With a mean-field microkinetic model on rev-vdW-DF2 (worse than guessing on published processes), we obtain for thermal ALD of Ni on Ni(111) with an Ni(tmeda)Cl2 half-cycle followed by a NH3 half-cycle (doses: 10 Pa for 2 s then 100 Pa for 10 s, with 5 s purges, tmeda: tetramethylethylenediamine) (remark: this model missed its lab check; depends on steps whose barriers are unknown; the model has no sink for the precursor's carbon, so any that stays limits growth; saturation is unsure, as dense layers rebuild the surface; no growth of Ni, with solid Ni3N (which is unstable to its elements at 300 °C, and so stands for an impure film) favoured; that may be false, as this functional puts deposition too far uphill) a net areal density of Ni atoms added per cycle at 200 °C of 0.00 atoms/nm². Calculations on thermal ALD of NiSi on Ni/Si-terminated NiSi(010) (axes b < a < c) from Ni(iPr-amd)2, then SiCl4, then H2 (doses: 10 Pa for 2 s then 100 Pa for 10 s then 100 Pa for 10 s, with 5 s purges, iPr-amd: N,N'-diisopropylacetamidinate) with a mean-field microkinetic model on RPBE//rev-vdW-DF2 (worse than guessing on published processes) (remark: this model missed its lab check; may include a sideways shift of the top layer, which this method favours; growth from the precursor alone may be false; the precursor already loosens a ligand as it lands; the model has no sink for the precursor's carbon, so any that stays limits growth; saturation is unsure, as dense layers rebuild the surface; no growth of NiSi; that may be false, as this functional puts deposition too far uphill) yield a net areal density of Ni atoms added per cycle at 100 °C of 0.00 atoms/nm², a net areal density of Si atoms added per cycle at 100 °C of 0.00 atoms/nm², a net areal density of Ni atoms added per cycle at 200 °C of 0.00 atoms/nm², a net areal density of Si atoms added per cycle at 200 °C of 0.00 atoms/nm², a net areal density of Ni atoms added per cycle at 300 °C of 0.00 atoms/nm² and a net areal density of Si atoms added per cycle at 300 °C of 0.00 atoms/nm².